[harmonic transition-state theory on optB88-vdW//rev-vdW-DF2] reaction Ru(dmbd)(CO)3* → Ru(CO)3* + dmbd* on Ru(0001) precovered with 1.3 dmbd per nm², 1.59 nm² cell, dmbd: 2,3-dimethylbutadiene (remark: the same calculation in rev-vdW-DF2 missed its lab check on clean surfaces' barriers; a ligand is bound by another atom than usual; a lower path may have been missed; only an estimate, as no saddle converged; may be too fast, as any rise to the separated fragments isn't counted): log10 of the forward rate constant in s⁻¹ (200 °C) = 3.2, log10 of the forward rate constant in s⁻¹ (300 °C) = 5.3, log10 of the forward rate constant in s⁻¹ (400 °C) = 6.7